Calculated properties

Q: What does r2SCAN meta-GGA give for Cu$_{4}$Ag$_{3}$Au$_{2}$ [C2/m, monoclinic]?
A: The reflectance (450 nm) is 55 %, the reflectance (550 nm) is 68 %, the reflectance (633 nm) is 80 % and the reflectance (650 nm) is 83 %.

Task: estimate the r2SCAN meta-GGA result for Ti$_{2}$Ir$_{5}$Si [Pbam, orthorhombic].
Answer: reflectance (450 nm) 59 %, reflectance (550 nm) 56 %, reflectance (633 nm) 55 % and reflectance (650 nm) 55 %